Calculated properties

According to HSE06, rhombohedral zirconium titanium vanadium nitride ZrTi₂VN₄ in R3̄m, #166 has a density of states within about 0.2 eV of the Fermi level of 0.347 states/eV per atom.
According to HSE03, CrRu2 in C2/m has a density of states within about 0.2 eV of the Fermi level of 0.774 states/eV per atom.
At the LDA level, the (101̄1) face of rhombohedral Ti-Pt-Zn compound Ti₂Pt₃Zn₂ in R3̄m, #166 (d_slab = 11.2 Å) shows a density of states within about 0.2 eV of the Fermi level of 0.597 states/eV per atom.
According to LDA (VWN), W4Mo3 in C2/m has a density of states within about 0.2 eV of the Fermi level of 0.542 states/eV per atom.